{"compound": "CuZn3InS5", "space_group": "P1", "method": "DFT-r2SCAN", "hole polaron mass [m_e]": 1.8}
{"compound": "wulfenite (lead(II) molybdate)", "space_group": "I41/a", "method": "DFT-r2SCAN", "hole polaron mass [m_e]": 4.9}
{"compound": "CuZn2AlSe4", "space_group": "I-42m", "method": "DFT-r2SCAN", "hole polaron mass [m_e]": 0.89}
{"compound": "Ca2Mg2As2O", "space_group": "I4/mmm", "method": "DFT-r2SCAN", "hole polaron mass [m_e]": 0.66}
{"compound": "AgInSnSe4", "space_group": "I-4", "method": "r²SCAN+rVV10 and r²SCAN", "hole polaron mass [m_e]": 0.74}
{"compound": "MgBe2Te3", "space_group": "Cc", "method": "r²SCAN+rVV10 and r²SCAN", "hole polaron mass [m_e]": 0.60}
{"compound": "ordered CuGaTe0.5Se1.5", "space_group": "C2", "method": "DFT-r2SCAN", "hole polaron mass [m_e]": 0.43}
{"compound": "In2S3", "space_group": "Imm2", "method": "r²SCAN+rVV10 and r²SCAN", "hole polaron mass [m_e]": 3.2}
{"compound": "Ga2SnTe", "space_group": "I-42d", "method": "r²SCAN+rVV10 and r²SCAN", "hole polaron mass [m_e]": 0.26}
{"compound": "Ba2Mg(BO3)2", "space_group": "R-3m", "method": "DFT-r2SCAN", "hole polaron mass [m_e]": 6.1}
{"compound": "InGaAlSb3", "space_group": "Imm2", "method": "r²SCAN+rVV10 and r²SCAN", "hole polaron mass [m_e]": 0.24}
{"compound": "PdGeS3", "space_group": "C2/m", "method": "r²SCAN+rVV10 and r²SCAN", "hole polaron mass [m_e]": 1.2}